{"compound": "Zn2HgSSe2", "space_group": "Cm, #8", "method": "WC", "hole conductivity effective mass (directional harmonic mean) [m0]": 0.161}
{"compound": "Zn2SnRb2Te4", "space_group": "C2/m, #12", "method": "DFT-r2SCAN", "remark": "doubtful", "hole conductivity effective mass (directional harmonic mean) [m0]": 0.725}
{"compound": "Al2In4P3As3", "space_group": "R3, #146", "method": "DFT-r2SCAN", "hole conductivity effective mass (directional harmonic mean) [m0]": 0.209}
{"compound": "Sn2HfGeO8", "space_group": "Cmmm, #65", "method": "WC", "hole conductivity effective mass (directional harmonic mean) [m0]": 1.717}
{"compound": "As2OS2", "space_group": "P1", "system": "sheet, 2 layers", "method": "DFT (LDA)", "remark": "doubtful", "hole conductivity effective mass (directional harmonic mean) [m0]": 2.421}
{"compound": "Al5As4P", "space_group": "I-4, #82", "method": "DFT-PBEsol", "hole conductivity effective mass (directional harmonic mean) [m0]": 0.255}
{"compound": "Mg2KCsAs2", "space_group": "P4mm, #99", "method": "DFT-r2SCAN", "hole conductivity effective mass (directional harmonic mean) [m0]": 0.658, "GH [GPa]": 14.48, "Hill-averaged Young's modulus [GPa]": 35.44, "C11 [GPa]": 64.68, "C12 [GPa]": 6.61, "C13 [GPa]": 11.66}
{"compound": "Cd2KCsSb2", "space_group": "P-3m1, #164", "method": "r²SCAN+SOC", "remark": "doubtful: the gap is so narrow that the bands may be inverted", "hole conductivity effective mass (directional harmonic mean) [m0]": 0.048}
{"compound": "GaAl3Te2Se2", "space_group": "Cm, #8", "method": "rev-vdW-DF2", "hole conductivity effective mass (directional harmonic mean) [m0]": 0.240}
{"compound": "HgCd3S2Se2", "space_group": "R3m, #160", "method": "DFT-r2SCAN", "hole conductivity effective mass (directional harmonic mean) [m0]": 0.205}
{"compound": "Li2TeI6", "space_group": "R-3, #148", "system": "two-dimensional structure, layer number N = 1", "method": "r²SCAN+D3(BJ)", "hole conductivity effective mass (directional harmonic mean) [m0]": 1.853}
{"compound": "Hg2Mg2STe3", "space_group": "Pm, #6", "method": "DFT (LDA)", "remark": "doubtful: the gap is so narrow that the bands may be inverted", "hole conductivity effective mass (directional harmonic mean) [m0]": 0.146}
{"compound": "Hg2Cd2MgS5", "space_group": "Imm2, #44", "method": "DFT-PBEsol", "hole conductivity effective mass (directional harmonic mean) [m0]": 0.255, "GH [GPa]": 16.90, "Hill-averaged Young's modulus [GPa]": 46.34, "polycrystalline Poisson's ratio ν (Hill average)": 0.371, "polycrystalline longitudinal sound velocity [km s⁻¹]": 3.876}
{"compound": "GaInLi2S4", "space_group": "I-4, #82", "method": "mTASK", "hole conductivity effective mass (directional harmonic mean) [m0]": 0.789}
{"compound": "Ga2TeSe", "space_group": "Pnma", "system": "sheet, 1 layer", "method": "LDA (VWN)", "hole conductivity effective mass (directional harmonic mean) [m0]": 2.642}
{"compound": "Pt2HfS6", "space_group": "R-3, #148", "system": "two-dimensional structure, 2L", "method": "HSE06+D3", "remark": "doubtful", "hole conductivity effective mass (directional harmonic mean) [m0]": 0.804}